{"formula": "VSn2O6", "sg": "C2/m", "xc": "hybrid DFT (HSE06)", "m_h* (harmonic average over directions) [m_0]": 1.671, "maximum site-projected spin moment [μB]": 0.874, "excess enthalpy over a mechanical mixture of C2/m SnO2 and C2/m VO2 [meV per atom]": 13.94}